Simulation summary

When a Cl atom (bonded to 3 Cu of the surface; one of 2 alike) of reacted InCl3 (split into ClIn (on Cu) and 2 × Cl (on Cu)) on clean Cu(111) (surface coverage 1.14 nm⁻²) is calculated with r²SCAN ΔSCF on r²SCAN+rVV10 geometries (remark: its lab check passed, but had no case like this; other products may be lower), the core-level Cl 2p3/2 binding energy (from the Fermi level, calibrated to one measured line) is 198.26 eV.
We ran PBEsol ΔSCF on r²SCAN+rVV10 geometries on a Cl atom (in CH3Cl2Si; bonded to Si) of reacted SiMeCl3 (split into CH3Cl2Si (on Ir) and Cl (on Ir)) on clean Ir(111) (surface coverage 0.98 nm⁻²) (remark: its lab check passed, but had no case like this; other products may be lower) and found that its core-level Cl 2p3/2 binding energy (from the Fermi level, calibrated to one measured line) is 198.71 eV.